Computed values

Formula, Case, Functional, Remark, Isotropic ⁶⁷Zn hyperfine coupling a [MHz], Axial ⁶⁷Zn hyperfine coupling b (A∥ = a + 2b) [MHz]
wurtzite zinc oxide, "nearest-neighbor Ag_Zn–Al_Zn pair, charge +1, spin 1/2, about C1 symmetry, nucleus: Zn with 4 O at 1.96 to 1.99 Å, 3.36 Å from the atom with the most spin", HSE06 hybrid DFT, the isotropic part lacks core polarization, -6.45, 0.77
wurtzite aluminum nitride, "nearest-neighbor Li_Al–Zn_Al pair, charge -1, spin 1, about Cs symmetry, nucleus: Zn with 4 N at 1.98 to 2.04 Å, part of the defect, 3.16 Å from the atom with the most spin", PBEsol on HSE06 geometries, the isotropic part lacks core polarization, -9.07, -2.78
c-silicon, "nearest-neighbor Zn_Si–Cr_i pair, charge -1, spin 5/2, about C3v symmetry, nucleus: Zn with 4 Si at 2.28 to 2.45 Å and 1 Cr at 2.48 Å, part of the defect, 2.48 Å from the atom with the most spin", HSE06 hybrid DFT, the isotropic part lacks core polarization, -2.33, 0.03